{"formula": "CuInSeS", "sg": "Pmm2", "case": "temperature: 300", "xc": "Boltzmann equation in PET-MAD, on a structure that the potential relaxed and DFT didn't", "direction-averaged lattice thermal conductivity at room temperature from the phonon BTE with a machine-learning interatomic potential [W/m-K]": 6.84, "lattice thermal conductivity along the most conductive direction at room temperature from the Boltzmann transport equation with a machine-learned potential [W/m-K]": 8.06, "κL along the lowest-κ direction at room temperature (MLIP, BTE) [W/m-K]": 5.52, "ratio of largest to smallest principal lattice thermal conductivity at room temperature from the phonon Boltzmann equation with a machine-learnt potential": 1.46, "direction-averaged LTC in the isotopically pure limit at room temperature (MLP-based phonon BTE) [W/m-K]": 6.90, "average phonon linewidth as a percentage of frequency at room temperature from a BTE calculation with a machine learning potential (MLP) [%]": 3.70}
{"formula": "Lu₅Co₃ intermetallic", "sg": "P4/ncc", "xc": "r²SCAN", "maximum local magnetic moment [μB]": 1.01, "magnetization [T]": 0.00, "magnitude of the spin polarisation of the Fermi-level density of states [%]": 0.00, "lowest energy among non-FM spin configurations, referenced to FM [meV per magnetic atom]": -22}